DFT results

When C3H6Cl4CuN2O (space group P21/c) is calculated with r2SCAN+rVV10 shifted to the HSE06 gap, the optical absorption edge at 1 μm⁻¹ (direct transitions only) is 3.15 eV, the computed E_onset − E_g is 0.05 eV, the optical absorption edge at 10 μm⁻¹ (direct transitions only) is 4.58 eV, the optical absorption coefficient for vertical transitions at a wavelength of 589 nm is 0.00 per μm and the ideal solar cell efficiency for a 0.5 μm thick absorber with direct absorption only is 2.4 %.
We ran r2SCAN+rVV10 on AgSe3Te2 (space group I4/mmm) and found that its atomic volume is 25.4 A^3/atom.
We ran r2SCAN on AsCrS (space group Pca21) and found that its Cr 3d orbital occupancy per atom is 4.8, its chromium 3d band centre (filled states only, valence band top at zero) is -1.84 eV, its As 4s orbital occupancy per atom is 1.7, its arsenic 4s band centre (filled states only, valence band top at zero) is -10.19 eV, its As 4p orbital occupancy per atom is 3.5 and its arsenic 4p band centre (filled states only, valence band top at zero) is -2.57 eV.
We ran r2SCAN on ytterbium yttrium sulfide (Yb3YS6) (space group P21/m) and found that its N(E_F) with SOC is 0.61 per eV per atom.
When vanadium chromium indium carbide (V3CrIn2C2) (space group P3m1) is calculated with r2SCAN, the free-carrier plasma frequency is 2.24 eV, the √⟨v_F²⟩ is 2.66 ×10⁵ m/s, the ρ·λ is 28.1 ×10⁻¹⁶ Ω m², the plasma frequency along the direction where it is lowest is 0.77 eV, the maximum plasma frequency is 2.69 eV and the figure of merit ρλ along the optimal transport axis is 19.5 ×10⁻¹⁶ Ω m².
When thallium copper thorium telluride (Tl2Cu2ThTe4) (space group C2/m) is calculated with r2SCAN + spin-orbit coupling, the valence-band spin splitting is 0.00 meV, the valence-band spin-splitting constant is 0.00 eV Å, the conduction-band spin splitting is 0.00 meV and the k-linear conduction-band spin-splitting coefficient is 0.00 eV Å.
We ran r2SCAN+U on double perovskite Ca2FeO6Os (space group P21/c) and found that its effective DOS N_v (T = 300 K) is 3.1e+20 per cm³, its energy separation to the next valence band of the same spin is 0.00 eV and its absolute VBM↑–VBM↓ separation is 1.26 eV.
When Rb2PbHgO4 (space group C2) is calculated with r2SCAN, the conduction-band effective mass is 0.62 m_0.